HSE run on Ca5TeSe4 (space group I4/m), (110) surface, ending in CaSe over CaSe and CaSe, from the bulk band edges finished: valence band maximum below the vacuum level = 5.04 eV